Simulation summary

At the rev-vdW-DF2 level, Ge in place of one Si atom 2.1 Å below the Sc-terminated ScSi(010) surface (axes c < a < b) (remark: run without spin, though it may be magnetic) shows a height of Ge above the clean surface's top atoms of -2.13 Å, a displacement of Ge from the lattice site of 0.05 Å, a distance from Ge to the nearest Si of 2.56 Å, a distance from Ge to the nearest Sc of 2.73 Å, a Bader charge of Ge of -1.36 e and a largest displacement of a host atom of 0.04 Å.